Computed values

monoclinic ZrO2 in P21/c, Nb on Zr's site next to interstitial O, charge 0, spin 1/2, about C1 symmetry, nucleus: Zr with 8 O at 2.05 to 2.38 Å, 2.19 Å from the atom with the most spin
functional: HSE06
remark: this charge is never the stable one; the isotropic part is numerically unsure by about 3 MHz; the isotropic part lacks core polarization
principal ⁹¹Zr hyperfine value (smallest in size): 11.3 MHz
principal ⁹¹Zr hyperfine value (middle in size): 12.3 MHz
principal ⁹¹Zr hyperfine value (largest in size): 13.3 MHz